DFT results

PET-OMat-S (machine-learned potential) run on ordered NbTe1.25S0.75 in No. 8 (remark: doubtful: it includes the strain energy of another functional's geometry) finished: formation energy = -0.7 eV/atom